Within r2SCAN+D4, rhombohedral GaGe₃As (R3̄m) is found to have a theoretical density of 5.31 g/cm³ and an energy relative to competing phases of 49 meV per atom.